Calculated properties

Rb2Cu2HfS4 (C222, no. 21), +3% uniaxial strain parallel to [001] | r2SCAN+SOC | atomic volume: 24.6 Å³ per atom
AlBP2 (R3m, no. 160), -1% uniaxial strain parallel to [0001] | DFT-LDA | energy relative to the unstrained structure: 1.381 meV atom⁻¹ | σ_uniaxial (tensile > 0): -2.763 GPa
Ba2HfPdO6 (Fm-3m, no. 225) | r2SCAN+rVV10 (remark: doubtful: it includes the strain energy of another functional's geometry) | enthalpy of formation: -2.78 eV/atom
Na2BaSnCl6 (R3), on the lattice of Na2SrSnCl6 | PET-OMAD-S (machine-learned potential) (remark: without LO-TO splitting) | top zone-centre optical mode: 214 cm^-1
In2AlN3 (P-3m1, no. 164), under 3 GPa | DFT (PBEsol) | atomic volume: 11.0 Å³ per atom
Y2SeO5 (Aem2, no. 39) | HSE06+D3(BJ) | atomic volume: 14.0 Å³ per atom
zinc-blende Si0.5Ge0.5, +2.25% uniaxial strain parallel to [110] | DFT (PBEsol) | energy relative to the unstrained structure: 4.683 meV atom⁻¹ | σ_uniaxial (tensile > 0): 3.094 GPa
Sn6STe5 (P-3m1, no. 164), keeping the Pb6STe5 lattice | r2SCAN+rVV10+SOC | calculated band-gap energy: 0.00 eV
Mo2GaC MAX phase (P6_3/mmc, no. 194), (0001) in-plane biaxial strain of -1% | DFT (r2SCAN) | atomic volume: 13.1 Å³ per atom
Li4SrSb2 (R-3m, no. 166) | DFT (PBEsol) | static dielectric constant ε_0: 17.0
ordered BeTe0.5S0.5 (P2/m, no. 10) | PBEsol+D3(BJ) | enthalpy of formation: -0.59 eV/atom
Mo2AsP (Pmn21) | AM05 | density of states within about 0.2 eV of the Fermi energy: 0.527 states/eV per atom